{"formula": "NiRhAl4", "sg": "P4/mmm", "xc": "DFT-r2SCAN", "ρ_calc [g cm⁻³]": 4.748, "nearest-neighbor distance averaged over all atoms [Å]": 2.464, "average distance between Rh and its 8 nearest neighbours [Å]": 2.512, "average distance between Ni and its 8 nearest neighbours [Å]": 2.455}
{"formula": "ordered MnPt5As0.5P0.5", "sg": "I4/mmm", "xc": "DFT-PBEsol", "ρ_calc [g cm⁻³]": 16.97, "nearest-neighbor distance averaged over all atoms [Å]": 2.540, "cell length a [Å]": 5.540, "unit cell dimension c [Å]": 13.82, "average distance between P and its 8 nearest neighbours [Å]": 2.445, "average distance between As and its 8 nearest neighbours [Å]": 2.489}